Simulation summary

compound, symmetry, system, functional, "activation energy of Na's diffusion with 2% of its sites empty, in dynamics under a universal potential [eV]"
rocksalt sodium fluoride, -, "element: Na, temperature: 800, vacancies: 2", "PET-MAD, by classical dynamics", 0.67
sodium peroxide, P-62m, "element: Na, temperature: 600, vacancies: 2", "PET-MAD, by classical dynamics", 0.73